First-principles data

compound; system; theory; remark; result
Si(111)/PdSi(001) heterointerface with C atoms occupying Si sites; 1.3×10¹⁴ per cm²; r2SCAN; "another sort of site lies lower; an idealized interface; this method failed its lab check"; "segregation energy (from the interior of Si) -0.46 eV; segregation energy (from the interior of PdSi) -1.93 eV; partition energy (inside PdSi less inside Si) 1.47 eV; shift of the electron barrier (doped less clean) 0.01 eV"
crystalline ZrC on amorphous Al2O3 with 4.5 O/nm² between them; -; r2SCAN; a learned potential made the glass; work function of the parted electrode 4.492 eV
hexagonal AuSn(0001) grown on rhombohedral calcium uranate (01-12); -; r2SCAN+rVV10; -; "shortest distance across 2.09 Å; interface dipole -0.16 eV"
Zr0.9Y0.1O1.95 on a silicon substrate; -; r2SCAN; "a learned potential made the glass; this method failed its lab check"; "insulator density 5.237 g/cm³; insulator's optical permittivity 4.391"
cubic zinc selenide (110) grown on tetragonal InGaP2(112) [zincblende (110)], coincidence cell 2; -; r2SCAN+rVV10; -; "work of separation 1.44 J/m²; shortest distance across 2.32 Å; interface dipole 0.04 eV"
Pm-3m PdCu3(110) on F-43m HfPdSn(110); -; r2SCAN+rVV10; this method failed a lab check: work of separation; work of separation 3.39 J/m²
hexagonal zinc sulfide (0001)A [4H polytype] grown on rhombohedral TlErS2(0001); -; r2SCAN+rVV10; -; "work of separation 0.39 J/m²; shortest distance across 2.77 Å; interface dipole 1.69 eV"
platinum silicide on silicon(110), with interfacial La; -; r2SCAN; -; interface energy 0.19 J/m²
NiGa on AlGaN2(0001); -; r2SCAN with HSE06 band edges; this method failed its lab check; "electron barrier 2.16 eV; hole barrier 2.03 eV"
strontium titanate on an AlGaAs2 substrate; -; r2SCAN with hybrid band edges; "a learned potential made the glass; this method failed its lab check"; "electron barrier 1.017 eV; hole barrier 2.995 eV"
β-Al1.25In0.5Ga0.25O3/β-(Al0.25Ga0.75)2O3 heterojunction on β-(Al0.25Ga0.75)2O3(−201); -; a dielectric-dependent hybrid + SOC; -; "electron barrier from the first layer into the second -0.185 eV; theoretical first layer's gap 5.565 eV; theoretical second layer's gap 5.554 eV"
CaF2-type nickel disilicide (111) grown on tetragonal dimolybdenum nitride (101); -; r2SCAN+rVV10; -; "shortest distance across 2.43 Å; contact potential 1.05 eV"
tetragonal platinum(II) sulfide (100) grown on trigonal hafnium disulfide (0001); -; r2SCAN+rVV10; -; "work of separation 0.87 J/m²; shortest distance across 2.41 Å; interface dipole -0.09 eV"
calcium metagermanate on a 4H-SiC substrate; -; r2SCAN with hybrid band edges; a learned potential made the glass; hole barrier 2.631 eV
tin(100) in contact with Hf-ended orthorhombic perovskite-type strontium hafnate (101); -; r2SCAN+rVV10 with HSE06 band edges; -; electron barrier 2.28 eV
Pd3Mn on amorphous HfO2; -; r2SCAN; a learned potential made the glass; "work function of the parted electrode 4.648 eV; unrelaxed work of separation 1.493 J/m²"